Simulation summary

Task: estimate the DD-r2SCAN + one-dimensional multiphonon theory with HSE06 coupling result for the phosphorus–vacancy pair (P_Ge–V_Ge) in diamond-cubic germanium (M_tot = 1 μ_B at q = -2, M_tot = 0 μ_B at q = -3) (remark: less sure for a partly filled level; other routes probably dominate; such values missed their lab check badly, and real capture can be far faster).
Answer: σ_n(T = 300 K) for direct multiphonon capture of an electron at a defect of charge -2 6.2e-17 cm²

Q: What does r2SCAN + one-dimensional multiphonon theory with HSE06 coupling give for Be on B's site in h-BN (P63/mmc) (net spin 1 μB at charge 0 and 0 μB at charge -1) (remark: from an extrapolated curve; near or past the s-wave limit, so it only shows fast capture; such values missed their lab check badly, and real capture can be far faster)?
A: The direct non-radiative multiphonon capture cross-section for holes at 300 K, defect initially in charge state -1 is 2.9e-12 cm².

Q: What does DD-r2SCAN + one-dimensional multiphonon theory with HSE06 coupling give for a substitutional ruthenium impurity at the germanium site (Ru_Ge) in argutite (germania) (M_tot = 2 μ_B at q = 0, M_tot = 1 μ_B at q = -1) (remark: other routes probably dominate; such values missed their lab check badly, and real capture can be far faster)?
A: The σ_n(T = 300 K) for direct multiphonon capture of an electron at a defect of charge 0 is 2.2e-24 cm².

Task: estimate the HSE06 + one-dimensional multiphonon theory result for a substitutional bismuth impurity at the zirconium site (Bi_Zr) in monoclinic zirconium dioxide (P21/c, monoclinic) (M_tot = 0 μ_B at q = +1, M_tot = 1 μ_B at q = 0) (remark: one charge is never the lowest (negative U); the host also self-traps holes; other routes probably dominate; depends on where the coupling is taken; such values missed their lab check badly, and real capture can be far faster).
Answer: direct non-radiative multiphonon capture cross-section for holes at 300 K, defect initially in charge state 0 6.7e-20 cm², direct non-radiative multiphonon capture cross-section for holes at 150 K, defect initially in charge state 0 4.6e-20 cm², direct non-radiative multiphonon capture cross-section for holes at 450 K, defect initially in charge state 0 1.4e-19 cm², hole trapping coefficient at 300 K via direct multiphonon emission, trap charge state 0 prior to capture 4.3e-13 cm³/s and thermal activation energy of σ_p near 300 K, hole capture by the defect in charge state 0 0.04 eV

Task: estimate the DD-r2SCAN + one-dimensional multiphonon theory with HSE06 coupling result for a substitutional yttrium impurity at the titanium site (Y_Ti) in rutile (titanium dioxide) (M_tot = 1 μ_B at q = 0, M_tot = 0 μ_B at q = -1) (remark: depends on the cell's size; the host also self-traps holes; from an extrapolated curve; other routes probably dominate; such values missed their lab check badly, and real capture can be far faster).
Answer: direct non-radiative multiphonon capture cross-section for holes at 300 K, defect initially in charge state -1 1e-15 cm²

Task: estimate the HISS + one-dimensional multiphonon theory with HSE06 coupling result for a substitutional magnesium impurity at the silicon site next to an oxygen vacancy (Mg_Si–V_O) in α-quartz silica (P3221, trigonal) (M_tot = 1 μ_B at q = +1, M_tot = 0 μ_B at q = 0) (remark: the carrier changes its orbital on the way; from an extrapolated curve; such values missed their lab check badly, and real capture can be far faster).
Answer: direct non-radiative multiphonon capture cross-section for holes at 300 K, defect initially in charge state 0 3.4e-17 cm²

Task: estimate the HISS + one-dimensional multiphonon theory with HSE06 coupling result for a substitutional nitrogen impurity at the oxygen site next to a gallium vacancy (N_O–V_Ga) in beta-gallium(III) oxide (C2/m, monoclinic) (with the Ga site 4-coordinated by O (⟨d⟩ = 1.84 Å) and the O site 3-coordinated by Ga (⟨d⟩ = 1.87 Å), net spin moment 2 μ_B at q = 0, 1 μ_B at q = -1) (remark: one charge is never the lowest (negative U); such values missed their lab check badly, and real capture can be far faster).
Answer: σ_n(T = 300 K) for direct multiphonon capture of an electron at a defect of charge 0 1.2e-15 cm²

Task: estimate the HSE06 + one-dimensional multiphonon theory result for Bi on Si's site next to C on Si's site in diamond cubic Si (Fd-3m) (net spin 0 μB at charge +1 and 1 μB at charge 0) (remark: from an extrapolated curve; near or past the s-wave limit, so it only shows fast capture; such values missed their lab check badly, and real capture can be far faster).
Answer: σ_n(T = 300 K) for direct multiphonon capture of an electron at a defect of charge +1 1e-13 cm², σ_n(T = 150 K) for direct multiphonon capture of an electron at a defect of charge +1 1.1e-13 cm², σ_n(T = 450 K) for direct multiphonon capture of an electron at a defect of charge +1 1.1e-13 cm², electron trapping coefficient at 300 K via direct multiphonon emission, trap charge state +1 prior to capture 2.2e-06 cm³/s and thermal activation energy of σ_n near 300 K, electron capture at q = +1 0.00 eV

Task: estimate the HSE06 + one-dimensional multiphonon theory result for a substitutional phosphorus impurity at the aluminum site (P_Al) in wurtzite aluminum nitride (P63mc, hexagonal) (total magnetic moment 1 μB for q = +1 and 0 μB for q = 0, metastable configuration at q = 0) (remark: one charge is never the lowest (negative U); the carrier changes its orbital on the way; one vibration describes it poorly; from an extrapolated curve; depends on where the coupling is taken; such values missed their lab check badly, and real capture can be far faster).
Answer: direct non-radiative multiphonon capture cross-section for holes at 300 K, defect initially in charge state 0 1.1e-21 cm², direct non-radiative multiphonon capture cross-section for holes at 150 K, defect initially in charge state 0 5e-22 cm², direct non-radiative multiphonon capture cross-section for holes at 450 K, defect initially in charge state 0 3.4e-21 cm², hole trapping coefficient at 300 K via direct multiphonon emission, trap charge state 0 prior to capture 1e-14 cm³/s and thermal activation energy of σ_p near 300 K, hole capture by the defect in charge state 0 0.06 eV

Task: estimate the DD-r2SCAN + one-dimensional multiphonon theory with HSE06 coupling result for Ti on Hf's site next to interstitial H in monoclinic HfO2 (P21/c) (net spin 1 μB at charge -2 and 2 μB at charge -3) (remark: the pair isn't bound at some charges; such values missed their lab check badly, and real capture can be far faster).
Answer: σ_n(T = 300 K) for direct multiphonon capture of an electron at a defect of charge -2 1e-18 cm²

Task: estimate the HSE06 + one-dimensional multiphonon theory result for a substitutional carbon impurity at the silicon site next to a nitrogen vacancy (C_Si–V_N) in β-silicon nitride (P63/m, hexagonal) (N site in a shell of 3 Si, mean radius 1.74 Å, charge states -2 and -3 with net moments of 1 μB and 0 μB respectively, the -2 state being metastable) (remark: it has rearranged away from the named sites; the same atoms are lower as another defect; the repulsion is overstated; depends on where the coupling is taken; such values missed their lab check badly, and real capture can be far faster).
Answer: σ_n(T = 300 K) for direct multiphonon capture of an electron at a defect of charge -2 6.1e-23 cm², σ_n(T = 150 K) for direct multiphonon capture of an electron at a defect of charge -2 1.4e-24 cm², σ_n(T = 450 K) for direct multiphonon capture of an electron at a defect of charge -2 4.9e-22 cm², electron trapping coefficient at 300 K via direct multiphonon emission, trap charge state -2 prior to capture 8.5e-16 cm³/s and thermal activation energy of σ_n near 300 K, electron capture at q = -2 0.13 eV

Q: What does HISS + one-dimensional multiphonon theory with HSE06 coupling give for a substitutional tin impurity at the gallium site next to a fluorine interstitial defect (Sn_Ga–F_i) in InGaZnO4 (IGZO) (P2/m, monoclinic) (ordered-cation model, N↑ − N↓ equivalent to 1 μB at q = +1 and 0 μB at q = 0) (remark: one vibration describes it poorly; from an extrapolated curve; other routes probably dominate; such values missed their lab check badly, and real capture can be far faster)?
A: The direct non-radiative multiphonon capture cross-section for holes at 300 K, defect initially in charge state 0 is 2.5e-17 cm².

Task: estimate the HSE06 + one-dimensional multiphonon theory result for a substitutional gold impurity at the gallium site (Au_Ga) in ZB gallium arsenide (M_tot = 1 μ_B at q = -1, M_tot = 0 μ_B at q = -2) (remark: from an extrapolated curve; other routes probably dominate; such values missed their lab check badly, and real capture can be far faster).
Answer: direct non-radiative multiphonon capture cross-section for holes at 300 K, defect initially in charge state -2 4.3e-23 cm², direct non-radiative multiphonon capture cross-section for holes at 450 K, defect initially in charge state -2 8.3e-21 cm², hole trapping coefficient at 300 K via direct multiphonon emission, trap charge state -2 prior to capture 6.6e-16 cm³/s and thermal activation energy of σ_p near 300 K, hole capture by the defect in charge state -2 0.34 eV

Task: estimate the HISS + one-dimensional multiphonon theory with HSE06 coupling result for a substitutional magnesium impurity at the silicon site next to a silicon vacancy (Mg_Si–V_Si) in 4H-silicon carbide (on two quasi-cubic Si lattice sites, total spin moment 0 μB in the 0 charge state and 1 μB in the -1 charge state, a metastable rather than ground state in the 0 charge state) (remark: the same atoms are lower as another defect; may be a broken-symmetry spin state; from an extrapolated curve; near or past the s-wave limit, so it only shows fast capture; depends on where the coupling is taken; such values missed their lab check badly, and real capture can be far faster).
Answer: direct non-radiative multiphonon capture cross-section for holes at 300 K, defect initially in charge state -1 9.2e-14 cm²

Task: estimate the HSE06 + one-dimensional multiphonon theory result for Sb on Y's site in cubic Y2O3 (Ia-3) (on the Y site with 6 O neighbours at a mean 2.28 Å, net spin 1 μB at charge +1 and 0 μB at charge 0) (remark: one charge is never the lowest (negative U); the host also self-traps holes; depends on where the coupling is taken; such values missed their lab check badly, and real capture can be far faster).
Answer: direct non-radiative multiphonon capture cross-section for holes at 300 K, defect initially in charge state 0 8.4e-19 cm², direct non-radiative multiphonon capture cross-section for holes at 150 K, defect initially in charge state 0 1.6e-19 cm², direct non-radiative multiphonon capture cross-section for holes at 450 K, defect initially in charge state 0 4.2e-18 cm², hole trapping coefficient at 300 K via direct multiphonon emission, trap charge state 0 prior to capture 5.8e-12 cm³/s and thermal activation energy of σ_p near 300 K, hole capture by the defect in charge state 0 0.09 eV

Q: What does HSE06 + one-dimensional multiphonon theory give for Y on Zr's site next to a vacancy of O in HfZrO4 (Pc) (on the O site with 1 Hf + 2 Zr neighbours at a mean 2.11 Å, net spin 0 μB at charge -1 and 1 μB at charge -2, in a metastable form at charge -1) (remark: one charge is never the lowest (negative U); the pair isn't bound at some charges; such values missed their lab check badly, and real capture can be far faster)?
A: The σ_n(T = 300 K) for direct multiphonon capture of an electron at a defect of charge -1 is 4e-18 cm², the σ_n(T = 150 K) for direct multiphonon capture of an electron at a defect of charge -1 is 5.8e-19 cm², the σ_n(T = 450 K) for direct multiphonon capture of an electron at a defect of charge -1 is 1e-17 cm², the electron trapping coefficient at 300 K via direct multiphonon emission, trap charge state -1 prior to capture is 3.4e-11 cm³/s and the thermal activation energy of σ_n near 300 K, electron capture at q = -1 is 0.07 eV.

Task: estimate the HSE06 + one-dimensional multiphonon theory result for a substitutional tungsten impurity (W_C) in diamond (carbon) (M_tot = 0 μ_B at q = -2, M_tot = 1 μ_B at q = -3) (remark: an unsure charge correction; the repulsion is overstated; depends on where the coupling is taken; such values missed their lab check badly, and real capture can be far faster).
Answer: σ_n(T = 300 K) for direct multiphonon capture of an electron at a defect of charge -2 1.2e-23 cm², σ_n(T = 450 K) for direct multiphonon capture of an electron at a defect of charge -2 1.8e-22 cm², electron trapping coefficient at 300 K via direct multiphonon emission, trap charge state -2 prior to capture 2.1e-16 cm³/s and thermal activation energy of σ_n near 300 K, electron capture at q = -2 0.19 eV

Q: What does DD-r2SCAN + one-dimensional multiphonon theory with HSE06 coupling give for Ag on Zn's site next to a vacancy of Zn in wurtzite ZnO (P63mc) (net spin 0 μB at charge -1 and 1 μB at charge -2) (remark: a lower electronic state was found; such values missed their lab check badly, and real capture can be far faster)?
A: The σ_n(T = 300 K) for direct multiphonon capture of an electron at a defect of charge -1 is 1.7e-21 cm².

Task: estimate the r2SCAN + one-dimensional multiphonon theory with HSE06 coupling result for a substitutional rhenium impurity at the molybdenum site (Re_Mo) in 2H-molybdenum disulphide (M_tot = 0 μ_B at q = +1, M_tot = 1 μ_B at q = 0) (remark: other routes probably dominate; such values missed their lab check badly, and real capture can be far faster).
Answer: direct non-radiative multiphonon capture cross-section for holes at 300 K, defect initially in charge state 0 1.4e-20 cm²

Q: What does r2SCAN + one-dimensional multiphonon theory with HSE06 coupling give for Rh on Mg's site in MgO (Fm-3m) (net spin 1 μB at charge 0 and 2 μB at charge -1) (remark: depends on where the coupling is taken; such values missed their lab check badly, and real capture can be far faster)?
A: The σ_n(T = 300 K) for direct multiphonon capture of an electron at a defect of charge 0 is 6e-19 cm².

Q: What does DD-r2SCAN + one-dimensional multiphonon theory with HSE06 coupling give for a substitutional sulfur impurity at the nitrogen site next to a gallium vacancy (S_N–V_Ga) in hexagonal gallium nitride (total magnetic moment 3 μB for q = +1 and 2 μB for q = 0, metastable configuration at q = 0) (remark: the spin is unsure; from an extrapolated curve; such values missed their lab check badly, and real capture can be far faster)?
A: The direct non-radiative multiphonon capture cross-section for holes at 300 K, defect initially in charge state 0 is 1.2e-17 cm².

Task: estimate the HSE06 + one-dimensional multiphonon theory result for Pt on Ga's site in zinc-blende GaP (F-43m) (net spin 1 μB at charge -2 and 0 μB at charge -3) (remark: such values missed their lab check badly, and real capture can be far faster).
Answer: σ_n(T = 300 K) for direct multiphonon capture of an electron at a defect of charge -2 3.5e-18 cm², σ_n(T = 150 K) for direct multiphonon capture of an electron at a defect of charge -2 5.7e-19 cm², σ_n(T = 450 K) for direct multiphonon capture of an electron at a defect of charge -2 7.3e-18 cm², electron trapping coefficient at 300 K via direct multiphonon emission, trap charge state -2 prior to capture 6.6e-11 cm³/s and thermal activation energy of σ_n near 300 K, electron capture at q = -2 0.05 eV

Q: What does HSE06 + one-dimensional multiphonon theory give for Mg on In's site next to a vacancy of O in bixbyite In2O3 (Ia-3) (on the In site with 6 O neighbours at a mean 2.19 Å, net spin 1 μB at charge +2 and 0 μB at charge +1, in a metastable form at charge +1) (remark: the host also self-traps holes; the repulsion is overstated; such values missed their lab check badly, and real capture can be far faster)?
A: The direct non-radiative multiphonon capture cross-section for holes at 300 K, defect initially in charge state +1 is 9.9e-23 cm², the direct non-radiative multiphonon capture cross-section for holes at 450 K, defect initially in charge state +1 is 2.9e-21 cm², the hole trapping coefficient at 300 K via direct multiphonon emission, trap charge state +1 prior to capture is 5.2e-16 cm³/s and the thermal activation energy of σ_p near 300 K, hole capture by the defect in charge state +1 is 0.24 eV.

Task: estimate the HISS + one-dimensional multiphonon theory with HSE06 coupling result for a substitutional silver impurity at the titanium site (Ag_Ti) in tetragonal STO (M_tot = 1 μ_B at q = 0, M_tot = 2 μ_B at q = -1) (remark: one charge is never the lowest (negative U); the carrier changes its orbital on the way; depends on the cell's size; may include a distortion of the host itself; from an extrapolated curve; other routes probably dominate; such values missed their lab check badly, and real capture can be far faster).
Answer: direct non-radiative multiphonon capture cross-section for holes at 300 K, defect initially in charge state -1 1.4e-15 cm²

Q: What does DD-r2SCAN + one-dimensional multiphonon theory with HSE06 coupling give for a substitutional rhenium impurity at the aluminum site (Re_Al) in α-aluminum oxide (M_tot = 1 μ_B at q = -3, M_tot = 0 μ_B at q = -4) (remark: one charge is never the lowest (negative U); an unsure charge correction; the repulsion is overstated; such values missed their lab check badly, and real capture can be far faster)?
A: The σ_n(T = 300 K) for direct multiphonon capture of an electron at a defect of charge -3 is 5e-21 cm².

Q: What does HSE06 + one-dimensional multiphonon theory give for a substitutional bismuth impurity at the hafnium site (Bi_Hf) in zircon-type hafnium silicate (M_tot = 1 μ_B at q = 0, M_tot = 0 μ_B at q = -1) (remark: other routes probably dominate; such values missed their lab check badly, and real capture can be far faster)?
A: The direct non-radiative multiphonon capture cross-section for holes at 300 K, defect initially in charge state -1 is 6.4e-21 cm², the direct non-radiative multiphonon capture cross-section for holes at 150 K, defect initially in charge state -1 is 6.4e-21 cm², the direct non-radiative multiphonon capture cross-section for holes at 450 K, defect initially in charge state -1 is 1.1e-20 cm², the hole trapping coefficient at 300 K via direct multiphonon emission, trap charge state -1 prior to capture is 3.9e-14 cm³/s and the thermal activation energy of σ_p near 300 K, hole capture by the defect in charge state -1 is 0.02 eV.

Task: estimate the r2SCAN + one-dimensional multiphonon theory with HSE06 coupling result for Sb on Cd's site in zinc-blende CdTe (F-43m) (net spin 0 μB at charge +1 and 1 μB at charge 0) (remark: one vibration describes it poorly; other routes probably dominate; such values missed their lab check badly, and real capture can be far faster).
Answer: σ_n(T = 300 K) for direct multiphonon capture of an electron at a defect of charge +1 7.7e-17 cm²

Q: What does r2SCAN + one-dimensional multiphonon theory with HSE06 coupling give for a substitutional germanium impurity at the zinc site (Ge_Zn) in cubic zinc selenide (M_tot = 0 μ_B at q = +2, M_tot = 1 μ_B at q = +1) (remark: other routes probably dominate; depends on where the coupling is taken; such values missed their lab check badly, and real capture can be far faster)?
A: The direct non-radiative multiphonon capture cross-section for holes at 300 K, defect initially in charge state +1 is 5e-20 cm².

Q: What does HISS + one-dimensional multiphonon theory with HSE06 coupling give for a substitutional germanium impurity at the lanthanum site (Ge_La) in A-lanthana (total magnetic moment 1 μB for q = 0 and 0 μB for q = -1, metastable configuration at q = 0) (remark: one charge is never the lowest (negative U); depends on where the coupling is taken; such values missed their lab check badly, and real capture can be far faster)?
A: The σ_n(T = 300 K) for direct multiphonon capture of an electron at a defect of charge 0 is 1.6e-20 cm².

Q: What does DD-r2SCAN + one-dimensional multiphonon theory with HSE06 coupling give for a substitutional manganese impurity at the tin site (Mn_Sn) in rutile tin dioxide (M_tot = 3 μ_B at q = 0, M_tot = 4 μ_B at q = -1) (remark: from an extrapolated curve; such values missed their lab check badly, and real capture can be far faster)?
A: The σ_n(T = 300 K) for direct multiphonon capture of an electron at a defect of charge 0 is 3.4e-15 cm².